First-principles data

HISS predicts that the (100) surface of La5In3 in I4/mcm (12.7 Å film) has a DOS near E_F (about ±0.2 eV) of 0.829 states/eV per atom.
r2SCAN predicts that the (001) surface of NbNi4 in Imma (12.2 Å film) has a DOS near E_F (about ±0.2 eV) of 0.749 states/eV per atom.
r2SCAN gives the (100) facet of orthorhombic Co2Ge in Pnma (9.9 Å thick) a DOS near E_F (about ±0.2 eV) of 0.531 states/eV per atom, a spin polarisation in the vicinity of the Fermi level of -55.62 % and a maximum local spin moment of 1.980 μB.
HSEsol gives the (001) facet of CrB-type MnB (4.4 Å thick) a DOS near E_F (about ±0.2 eV) of 0.215 states/eV per atom, a spin polarisation in the vicinity of the Fermi level of 5.33 % and a maximum local spin moment of 3.462 μB.
r2SCAN+SOC gives WTiSiC3 in P3m1 a DOS near E_F (about ±0.2 eV) of 0.357 states/eV per atom.
BLYP predicts that the (110) facet of tetragonal Sc3Au2Cu in P4/mmm (4.7 Å thick) has a DOS near E_F (about ±0.2 eV) of 0.962 states/eV per atom.
mBEEF gives Y5Au4Al in P4/mmm a DOS near E_F (about ±0.2 eV) of 0.513 states/eV per atom.
r2SCAN+rVV10 predicts that the (010) surface of HfNbCoSi2 in C2/m (3.8 Å film) has a DOS near E_F (about ±0.2 eV) of 0.859 states/eV per atom.
r2SCAN predicts that trigonal Ru4RhNi in P3m1 has a DOS near E_F (about ±0.2 eV) of 0.986 states/eV per atom.
HSEsol predicts that the (11-20) surface of MnRh3Ga2 in P-3m1 (6.3 Å film) has a DOS near E_F (about ±0.2 eV) of 0.203 states/eV per atom, a spin polarisation in the vicinity of the Fermi level of 6.25 % and a maximum local spin moment of 4.387 μB.
HSE06 gives a (100) slab of Ca2Cu2Ga (around 8 angstroms thick, outermost calcium swapped out for magnesium) a DOS near E_F (about ±0.2 eV) of 0.396 states/eV per atom.
rev-vdW-DF2 gives La3BiSe2 in P-3m1 a DOS near E_F (about ±0.2 eV) of 0.527 states/eV per atom.
WC predicts that the (001) facet of rock salt GdBi (12.6 Å thick) has a DOS near E_F (about ±0.2 eV) of 0.409 states/eV per atom, a spin polarisation in the vicinity of the Fermi level of -53.60 % and a maximum local spin moment of 6.946 μB.
r2SCAN+SOC gives Rh3BSn in P4/mbm a DOS near E_F (about ±0.2 eV) of 0.306 states/eV per atom.
PBEsol predicts that the (11-20) facet of trigonal Au3Ag3In2 in P3m1 (4.4 Å thick) (remark: doubtful) has a DOS near E_F (about ±0.2 eV) of 0.421 states/eV per atom.
HSE06 gives the (110) facet of cubic CoNiZnGe in F-43m (8.1 Å thick) a DOS near E_F (about ±0.2 eV) of 0.270 states/eV per atom, a spin polarisation in the vicinity of the Fermi level of 11.55 % and a maximum local spin moment of 1.862 μB.